## Zr3Ir2PdZnAl2 [Amm2]
r2SCAN results
Fermi-level density of states g(E<sub>F</sub>) in the presence of SOC: 0.43 per eV per atom